DFT results

- Rb3U2Ge2O11 in P21/c: r2SCAN+U energy separation between the spin-up and spin-down valence band maxima 1.17 eV, opposite-spin CBM relative to the overall CBM 0.01 eV
- C15 TaV2 in Fd-3m: r2SCAN meta-GGA mean Bader effective charge Q_B of Ta 0.20 e, mean Bader effective charge Q_B of V -0.10 e
- RuCo₄Hf in F-43m: r2SCAN meta-GGA E_f -0.19 eV per atom
- Y3Zn2Ga in P4/mmm: r2SCAN meta-GGA absorption cross section per particle volume (C_abs/V) for a small sphere immersed in water, 400 to 700 nm 14 μm²/μm³, absorption cross section per particle volume (C_abs/V) for a small sphere immersed in water, 700 to 1350 nm 4.3 μm²/μm³